SrCaSi4 (P-3m1, #164) by r2SCAN -> electronic density of states near the Fermi level (within about 0.2 eV) 0.158 states/eV per atom
Ni3Ag6InSb (Cm, #8) by r2SCAN -> electronic density of states near the Fermi level (within about 0.4 eV) 0.472 states/eV per atom
YInSe3 (R3c) by PET-MAD-S 1.6+D3(BJ) (machine-learned potential) -> cell volume per atom 27.1 A^3/atom
MgHg2Zn2Se5 (I-4m2, #119), Cu_Zn, substitution level 1/10 by HSE06 (remark: doubtful: it includes the strain energy of another functional's geometry) -> substitution energy E_sub 1.82 eV
Sc4Se3S3 (C2/m, #12) by HLE17 -> theoretical E_g 1.76 eV
WNi3Zn2 (P4/mmm) by MACE-MPA-0 (machine-learned potential) -> bulk modulus B_0 173 GPa
Mg4AlNbO8 (F-43m, #216), neutral v_Mg, 56-atom simulation cell, with respect to the elemental phases by HSE06 (remark: doubtful: it includes the strain energy of another functional's geometry) -> ΔE_f 8.94 eV
In2NSb (Pmc2_1, #26) by PBEsol -> bulk modulus B_0 70 GPa
TlOCl (Pmmn, #59), 2D sheet, 3 layers thick by LDA -> electron affinity χ 6.71 eV
Pt2Si3 (P6_3/mmc, #194), Bi_Si (6-fold site), 4.17% Bi-doped by HSE06 -> electronic density of states near the Fermi level (within about 0.4 eV) 0.253 states/eV per atom
SmPtSi (I41md) by HSE06 -> magnetic moment 1.79 μB per atom
Mn6IrCo (P-6m2, #187), neutral Co_Mn (site 2 of 2), 24-atom supercell by TASK -> electronic density of states near the Fermi level (within about 0.4 eV) 0.991 states/eV per atom
SrCoAsO6 (P312, #149), neutral F_i, 27-atom supercell by PBEsol -> total spin moment per cell 3 μB, largest single-site spin moment (m_max) 0.945 μB
Co3Pt4Ni2, (100) surface slab, ~8 Å thick, indexed on the ordered crystal's axes by r2SCAN -> magnetic moment 1.06 μB per atom
YIr2O6 (11-20) surface (P-31m, #162), 7.8 Å slab by r2SCAN (remark: not the ground state) -> E_surf 1.59 J m-2
Y8As4PSe3 (R-3m, #166), neutral P_As (site 1 of 2), 32-atom supercell by HSE06 -> electronic density of states near the Fermi level (within about 0.4 eV) 0.254 states/eV per atom
Ba5LaO6 (C2/m, #12), neutral v_O (site 1 of 2), 36-atom simulation cell, with respect to the elemental phases by PBEsol -> ΔE_f 6.28 eV
β-AgGaO2, Zn_Ga, substitution level 1/8 by PBEsol -> total spin moment per cell 0.986 μB, largest single-site spin moment (m_max) 0.118 μB
Ag4CdGe2S7 (Cc), Cl substituting for S (site 6 of 7), 1 in 14 by r2SCAN -> substitution energy E_sub 0.16 eV
Y3PtIn3Sn2 (P-62m), (10-10) surface, 6.5 Å film by optPBE-vdW (remark: doubtful: it includes the strain energy of another functional's geometry) -> E_surf 0.78 J m-2
Ta2Mo (I4/mmm, #139) by LDA -> theoretical E_g 0.00 eV
CdS (P1, #1), neutral v_Cd (site 6 of 6), 36-site supercell, μ_Cd at the Cd-rich limit by PBEsol -> ΔE_f 4.09 eV
PdNb2Se2S4 (C2/m, #12) by r²SCAN+D3(BJ) -> mean separation ⟨d⟩ between sulfur and its 3 closest neighbors 2.478 Å, mean separation ⟨d⟩ between selenium and its 3 closest neighbors 2.566 Å
MnNi3Ga2 (P-3m1, #164) by r2SCAN -> lowest optical-branch frequency at the BZ center (negative for an imaginary mode) 86.24 1/cm